| Formula | Case | Functional | Remark | Result |
|---|---|---|---|---|
| clean 2×1-reconstructed Si(001) surface with one As impurity just beneath the reaction site | reaction SiH4(g) → SiH3* + H* (dissociative adsorption) at the two atoms of one dimer (bare Si and bare Si), 2.36 nm² cell | r²SCAN+rVV10 | not checked against measurements | adsorption energy before reaction (negative if bound) -0.38 eV; product energy referenced to the separated reactants -2.08 eV |
| hydroxylated monoclinic HfO2(001), with 7.6 bridging OH per nm² | reaction O-H* + InMe3 → O-InMe2* + CH4 (first ligand exchange), 1.06 nm² cell | HSE06-D3(BJ)//r²SCAN+rVV10 | not checked against measurements | reactant adsorption energy (negative if bound) -1.28 eV; energy of reaction ΔEr (reactants and products both separated) -2.15 eV; ΔE (separated reactants → adsorbed products, before desorption) -2.43 eV; volatile by-product desorption energy 0.27 eV |
| clean Si(111)-2×2 with adatoms | reaction SiH3Cl(g) → SiH3* + Cl* (dissociative adsorption; SiH3 goes to the Si rest atom and Cl to the Si adatom) at an adatom and the nearest rest atom (bare Si and bare Si), 1.54 nm² cell | rev-vdW-DF2//r²SCAN+rVV10 | not checked against measurements | reactant adsorption energy (negative if bound) -0.40 eV; final-state energy referenced to the separated reactants -1.96 eV |
| amorphous SiO2 with 4.1 F/nm² | etch step (*O)2SiF2 + Cl(g) → (*O)SiClF2 + *O• (Cl• breaking the Si-O back bond, from the Si side; once the site has reacted with 1 HF), at a site where one Si atom starts bonded to F at 1.56, F at 1.57, O at 1.60, O at 1.60 Å, 1.45 nm² cell | HSE06-D3(BJ)//r²SCAN+rVV10 | not checked against measurements; one patch of a glass that a learned potential made; one site of one small amorphous model; the surface is metastable, as it has a lower form; without the halogen atom's spin-orbit coupling | adsorption energy before reaction (negative if bound) -0.17 eV; energy of reaction, separated reactants to product 1.06 eV; best-site reaction energy, ΔEr, with the separated reactants as the zero of energy 0.96 eV |
| H-covered Ge(110) surface, apart from the reacting sites | reaction Ga(CH3)3(g) → Ga(CH3)2* + CH3* (dissociative adsorption) at two bonded surface atoms (bare Ge and bare Ge), 1.36 nm² cell | HSE06-D3(BJ)//r²SCAN+rVV10 with a ωB97M-V cluster correction | not checked against measurements | adsorption energy before reaction (negative if bound) -0.66 eV; product energy referenced to the separated reactants -2.21 eV |
| α-Al2O3(0001) (hydroxylated, 15.3 μ-OH nm⁻²) | etch step *Al + *OH + HF(g) → *Al-F + H2O(g) (HF turning OH into H2O), 1.37 nm² cell | r²SCAN+rVV10 | not checked against measurements | adsorption energy before reaction (negative if bound) -0.95 eV; reaction energy at infinite separation of both reactants and products -0.68 eV; energy of reaction at the most favorable site found, from isolated reactants to desorbed products -0.74 eV; reaction energy before product desorption, relative to the separated reactants -1.25 eV; ΔE_des of the gaseous product 0.58 eV |
| β-Si3N4(0001) with 6.0 NH2 and 6.0 NH per nm² | etch step (*N)2(*NH)SiF + CH2F2(g) → (*N)2SiF2 + *NH(CH2F) (CH2F2 breaking the Si-N back bond (to *NH)), 1.50 nm² cell | rev-vdW-DF2//r²SCAN+rVV10 | not checked against measurements | adsorption energy before reaction (negative if bound) -0.24 eV |
| otherwise Cl-covered Si(001)-2×1 | reaction C2H4(g) → C2H4* (addition to dangling bonds; one C atom bonds to each site) at the two atoms of one dimer (bare Ge and bare Ge), 2.36 nm² cell | ωB97M-V//r²SCAN+rVV10 | not checked against measurements | adsorption energy before reaction (negative if bound) -1.05 eV; product energy referenced to the separated reactants -1.76 eV |
| hydrogen-terminated 4H-SiC (000-1) with bilayer-height steps | reaction SiH3(g) + H* → SiH4(g) (abstraction by a radical) at a surface Si atom at a step's edge, 2.62 nm² cell | RPBE//r²SCAN+rVV10 | not checked against measurements | adsorption energy before reaction (negative if bound) 0.09 eV; E_rxn (separated products vs. separated reactants) -0.20 eV; reaction energy ΔE, separated reactants → adsorbed products (before desorption) -0.10 eV; energy of desorption of the gaseous product -0.10 eV |
| (100)-oriented β-ZrF4 surface | ligand transfer F* + Al(CH3)3 → CH3* + AlF(CH3)2, which hands CH3 to a top Zr atom (originally bonded to 6 F), 1.54 nm² cell | r²SCAN+rVV10 | not checked against measurements | adsorption energy before reaction (negative if bound) -1.41 eV; reaction energy at infinite separation of both reactants and products 0.24 eV; reaction energy before product desorption, relative to the separated reactants -1.71 eV; ΔE_des of the gaseous product 1.96 eV |